With r²SCAN ΔSCF, we obtain for the O atom (of those within 4 Å) whose 1s level changes most at an O vacancy holding one H (charge +1) in amorphous In-Ga-Zn-O (In:Ga:Zn = 4:1:1) (remark: not checked against measurements; a learned potential made the glass; without the cell's charged background, about 0.2 eV higher per unit of positive charge; some sites include a lasting rearrangement of the glass) an average O 1s binding energy shift of 21 sites with respect to the O average in the defect-free film of 0.39 eV, an O 1s BE shift vs. the defect-free film's O mean (lowest of 21 sites) of -0.48 eV, an O 1s core-level binding energy shift relative to the O average in the defect-free film (maximum over 21 sites) of 1.20 eV, an O 1s core-level binding energy shift relative to the O average in the defect-free film, averaged over the 4 sites bonded to 2 In and 1 Ga of 0.36 eV, an O 1s BE shift vs. the defect-free film's O mean (average of the 3 sites with 3 In as bonded neighbors) of -0.01 eV and an O 1s core-level binding energy shift relative to the O average in the defect-free film, averaged over the 3 sites bonded to 3 In and 1 Zn of 0.43 eV. With LAK ΔSCF on r²SCAN geometries, we obtain for an O atom (neighbours Zn at 1.88 Å (which has 4 O), Ga at 1.88 Å (4 O), Zn at 2.07 Å (3 O), Zn at 2.25 Å (4 O); 2.67 Å from the defect) at interstitial H (charge -1; as H on metal; nearest metals Zn at 1.6 Å, Zn at 1.8 Å, Ga at 2.9 Å, Zn at 3.2 Å and Zn at 3.3 Å) in amorphous gallium-zinc oxide (1:1 Ga:Zn) (remark: not checked against measurements; a learned potential made the glass; usually not the lowest form at this charge; without the cell's charged background, about 0.2 eV higher per unit of positive charge) an oxygen 1s core-level binding energy minus its mean value in the film without defects of -0.42 eV.